Formula & Space group & Case & Functional & Theoretical band gap [eV] \\
\hline
Zn$_4$SnSSe$_4$ & R3m & - & PBEsol & 0.00 \\
Ag3SbSe3 & R3c & on the lattice of Ag3SbS3 & mTASK & 0.95 \\
PbSi$_2$CGe$_2$ & Imm2 & in the SnSi$_2$CGe$_2$ lattice & r2SCAN & 0.00 \\
K$_4$BeP$_2$ (potassium beryllium phosphide) & R$\bar{3}$m & - & GW (G0W0 from PBEsol) & 2.26 \\